compound	case	functional	remark	result
amorphous SiO₂ with 4.1 OH/nm²	reaction [C7H5O2]* + MoCl5 → Cl* + [C7H5O2]MoCl4 at a full inhibitor layer of benzoic acid (bound by PhCOOH + OH* → C7H5O2* + H2O; 3.4 per nm²), 1.45 nm² supercell	rev-vdW-DF2//r2SCAN+rVV10	not checked against measurements; one patch of a glass that a learned potential made; the slab has a lower form	saddle-point energy relative to the isolated reactants 1.55 eV; ETS − EIS, with the adsorbed state as initial state (IS) 2.19 eV; energy of the adsorbed products relative to the separated reactants -0.99 eV; ΔE, separated reactants → separated products -0.14 eV
clean Cu(111)	reaction [C6H6N]* + Ru(acac)2(CO)2 → acac* + [C6H6N]Ru(acac)(CO)2 (Ru(acac)2(CO)2 = bis(acetylacetonato)dicarbonylruthenium) at a full inhibitor layer of aniline (bound by aniline → C6H6N* + ½ H2; 5.4 per nm²), 1.48 nm² supercell	rev-vdW-DF2//r2SCAN+rVV10	not checked against measurements; a surface atom is drawn up, over an unknown barrier; from a constrained structure, not a true saddle	saddle-point energy relative to the isolated reactants 2.60 eV; ETS − EIS, with the adsorbed state as initial state (IS) 3.06 eV